Calculated properties

AsSI (C2/m) | r2SCAN+D3(BJ) | average As-site bond length (3 nearest neighbors): 2.454 angstrom
monoclinic As2O2S (#15) | DFT (PBEsol) | average As-site bond length (3 nearest neighbors): 2.017 angstrom
monoclinic Ag2H6As2IBr (#6) | r2SCAN meta-GGA | average As-site bond length (3 nearest neighbors): 1.504 angstrom